First-principles data

Task: estimate the r²SCAN+U result for inverse spinel nickel aluminate (space group Imma).
Answer: magnetization M 0.00 μB per atom

Task: estimate the r²SCAN result for SnGa₅La₃O₁₄ (space group P3).
Answer: magnetization M 0.00 μB per atom

Q: What does r²SCAN give for Pt₇Mn (space group P4/mmm)?
A: The magnetization M is 0.00 μB per atom.

Q: What does r²SCAN give for Bi₃Np (space group Pm3̄m)?
A: The magnetization M is 0.00 μB per atom.

Task: estimate the r²SCAN+rVV10 result for Rb₂SeS₂ (space group Cmc2₁).
Answer: magnetization M 0.00 μB per atom

Q: What does r²SCAN+rVV10 give for NiVAs (space group Pnma)?
A: The magnetization M is 0.00 μB per atom.

Task: estimate the r²SCAN result for GaY₆Si₂ (space group P6̄2m).
Answer: magnetization M 0.56 μB per atom

Q: What does r²SCAN+rVV10 give for rutile-type vanadium(II) fluoride?
A: The magnetization M is 0.00 μB per atom.